According to r2SCAN+rVV10, a gain peak (mostly the bend of OH bonded to Si) in the infrared difference spectrum (after less before, reacting groups only, field normal to the surface, 20 cm-1 line width) of the step O-Ru(EtCp)* + N2H4 → O-Ru(NHNH2)* + EtCpH (earlier: Ru(EtCp)(dmpd) binds at O-H and loses dmpd as Hdmpd; dmpd = 2,4-dimethylpentadienyl) on α-cristobalite SiO2(101) with 4.9 single silanols per nm² (1.6 nm² cell) (remark: not checked against measurements; the product may have lower forms) has an infrared intensity gained (per cell, as that of one line of the same height) of 15 km/mol.